Calculated properties

CuO2Ti (R3m) was studied in r²SCAN, where its volume equals 10 Å³/atom.

NbO6SnSr2 (P4/mmm) (4 GPa) was studied in DFT-LDA, where its lattice constant a equals 5.647 Å, its lattice constant c equals 3.979 Å, its density equals 6.319 g/cm³, its mean distance to the nearest neighbour equals 2.156 Å and its mean distance from the Nb site to its 6 nearest neighbours equals 1.991 Å.

Within DFT-LDA, ordered W0.5Mo0.5O2 (Cm) (3 GPa) is found to have a volume of 10 Å³/atom.

Within MS2, BiLiO2 (I41/amd) is found to have a formation energy of -1.3 eV/atom.

Within DFT-LDA, BrNa (Fm-3m) (in the AgBr lattice) is found to have a hole mass (harmonic mean over directions) of 0.771 m_e, a shear modulus (Hill average) of 18.62 GPa, a Young's modulus (Hill average) of 48.86 GPa, an elastic constant C11 of 96.29 GPa and an elastic constant C12 of 16.78 GPa. Experimentally, unstrained BrNa (Fm-3m) has a shear modulus of 12 GPa (polycrystal, 298 K), a Young's modulus of 30 GPa (polycrystal, 298 K) and a C12 of 10.13 GPa (single crystal, 298 K). Experimentally, unstrained BrNa (rock-salt, Fm-3m) has a C11 of 38.7 GPa (single crystal, 293 K).

Within PW91, GeSiN2O (P1) (P1 order with 52% unlike pairs) (remark: doubtful: it includes the strain energy of another functional's geometry) is found to have an energy relative to the Cm order of -1.742 meV/atom.

rutile O2Ti (P42/mnm) (-1.5% (001) biaxial strain) was studied in GGA-PBEsol, where its lowest optical phonon at the zone centre (negative if imaginary) equals 81.16 cm⁻¹.

InAl2BAs4 (P3m1) was studied in DFT-LDA, where its volume equals 21 Å³/atom.

Pb7Bi4Se13 (C2/m) (-1% uniaxial strain along [100]) was studied in GGA-PBEsol, where its longest distance from Se to its first shell of neighbours equals 3.625 Å and its mean transverse strain equals 0.352 %.

CsGaO6Re2 (P4/mmm) (+3.38% shear deformation between [100] and [001]) was studied in RPBE, where its density of states within about 0.2 eV of the Fermi level equals 0.560 states/eV per atom, its spin polarisation near the Fermi level equals -20.73 % and its largest spin moment on one atom equals 0.132 μB.

Within MACE-MPA-0 (machine-learned potential), SiTi (P63/mmc) is found to have a volume of 21 Å³/atom.

inverse perovskite BaF3Li was studied in GGA-PBEsol, where its volume equals 12 Å³/atom.

Within GGA-PBEsol, CHfN4Ti4 (R3m) (-2.25% (0001) biaxial strain) is found to have a strain normal to the (0001) plane of 1.623 %.

Within WC, NiSi (Pmmn) (uniaxial strain ∥ [010]: -1.2%) is found to have a density of states within about 0.2 eV of the Fermi level of 0.277 states/eV per atom and a mean Fermi velocity of 5.823 10⁵ m/s.

Within GGA-PBE, BaMgSeTe (R3m) is found to have a volume of 32 Å³/atom.

WTiC (Pna21) was studied in r²SCAN, where its volume equals 13 Å³/atom.

Within DFT-LDA, LiNaO6TaV (R3) is found to have a mean electron effective mass of 2.35 m_e.

Within WC, Sr2TiNbO6 (P4/mmm) (-0.8% biaxial strain in the (100) plane) is found to have a density of states within about 0.2 eV of the Fermi level of 0.195 states/eV per atom.

Ba2TiRuO6 (Fm-3m) (started as I4/m) was studied in GGA-PBEsol (remark: doubtful), where its spin polarisation near the Fermi level equals -98.52 % and its largest spin moment on one atom equals 1.052 μB.

Within GGA-PBEsol, delta-Al3Ni2 (P-3m1) is found to have a density of states within about 0.2 eV of the Fermi level of 0.268 states/eV per atom.

ordered W0.75Mo0.25S2 (Imm2) (-1.6% (010) biaxial strain) was studied in GFN1-xTB (tight binding) (remark: doubtful), where its mean electron effective mass equals 1.09 m_e.

A sheet of Se2Ti (both in-plane lattice constants changed by -0.5%) was studied in GGA-PBE, where its density of states within about 0.2 eV of the Fermi level equals 0.285 states/eV per atom, its energy relative to the unstrained cell equals 0.879 meV/atom and its mean in-plane stress, positive in tension equals -0.356 N/m.

Within PET-OMat-S (machine-learned potential), FeSi-type RuSi (P213) (remark: without LO-TO splitting) is found to have a highest zone-center phonon frequency of 430 cm-1.

Within GGA-PBEsol, alpha-Pt2Si is found to have a lowest optical phonon at the zone centre (negative if imaginary) of 140.8 cm⁻¹.

Within r²SCAN, a sheet of HfPtSe2Te2 is found to have a mean distance to the nearest neighbour of 2.608 Å, a height between the outermost atoms of 3.372 Å, a lattice constant a of 3.847 Å, a lattice constant b of 6.456 Å and a mean distance from the Hf site to its 8 nearest neighbours of 2.895 Å.

Within GGA-PBEsol, O2Ru (P42/mnm) (+2% (001) biaxial strain) is found to have a lattice constant a of 4.555 Å, a lattice constant c of 3.046 Å, a density of 6.992 g/cm³, a mean distance to the nearest neighbour of 1.958 Å, a shortest distance from Ru to its first shell of neighbours of 1.958 Å and a longest distance from Ru to its first shell of neighbours of 1.979 Å. In the lab, unstrained O2Ru (P42/mnm) shows a density of 7 g/cm³. In the lab, unstrained O2Ru (tetragonal, P42/mnm) shows a = 4.51, c = 3.11 Å.

Within PBE+D3(BJ), InAlN2 (P3m1) (+1.5% uniaxial strain along [1-100]) is found to have a mean electron effective mass of 0.15 m_e.

FeMnTe2 (P-3m1) (uniaxial strain ∥ [0001]: +1%) was studied in GGA-PBE, where its calculated band gap equals 0.0 eV.

CIn2O (P3m1) was studied in GGA-PBE, where its elastic Debye temperature equals 301.5 K.

FeIr6Au (P4/mmm) was studied in MACE-MPA-0 (machine-learned potential), where its formation energy equals 0.2 eV/atom.

Within SevenNet-0+D3(BJ) (machine-learned potential), ordered Cd0.5Zn0.5Cl2 (P2/m) (remark: without LO-TO splitting) is found to have a highest zone-center phonon frequency of 238 cm-1.

Within DFT-LDA, Cr2F6KTl (Fm-3m) (+2% (001) biaxial strain) is found to have a net magnetic moment of 0.8 μB/atom.